First-principles data

| crystal | space group | theory | magnetic moment [μB per atom] |
|---|---|---|---|
| AgHgCdGaS4 | #7 | r²SCAN | 0.00 |